{"compound": "Li2V3O7", "space_group": "Fmmm, #69", "method": "PBE+U", "cell parameter a [Å]": 5.845, "length of lattice vector b [Å]": 11.31, "unit-cell parameter c [Å]": 15.99}
{"compound": "CuGaPCl", "space_group": "I212121", "system": "-1% biaxial strain in the (100) plane", "method": "DFT-PBEsol", "cell parameter a [Å]": 5.579, "length of lattice vector b [Å]": 5.568, "unit-cell parameter c [Å]": 10.26, "volumetric mass density [g/cc]": 4.163, "mean nearest-neighbour (NN) spacing [Å]": 2.284, "min. Cu–1NN distance [Å]": 2.198}
{"compound": "MgCdTe2", "space_group": "P3m1, #156", "system": "+0.75% biaxial strain in the (0001) plane", "method": "DFT-PBEsol", "cell parameter a [Å]": 4.610, "unit-cell parameter c [Å]": 7.416, "volumetric mass density [g/cc]": 4.769, "mean nearest-neighbour (NN) spacing [Å]": 2.803, "min. Mg–1NN distance [Å]": 2.796, "maximum distance from Mg to its first-shell neighbors [Å]": 2.800}
{"compound": "Sn4C3Ge", "space_group": "P3m1", "method": "rev-vdW-DF2", "cell parameter a [Å]": 3.712, "unit-cell parameter c [Å]": 12.75, "volumetric mass density [g/cc]": 6.370, "mean nearest-neighbour (NN) spacing [Å]": 2.260, "min. C–1NN distance [Å]": 2.207, "maximum distance from C to its first-shell neighbors [Å]": 2.250}